First-principles data

With hybrid DFT (HSE06), we obtain for a defect pair of a C vacancy and a substitutional Al impurity (v_C–Al_C) in C (Fd-3m) (charge -1, spin 1, about D3d symmetry) (remark: such values missed their lab check; not corrected for spin contamination) a ZFS parameter D (spin-spin only) of 1002 MHz and an unsigned ZFS E value (electron spin dipolar term only) of 0.00 MHz.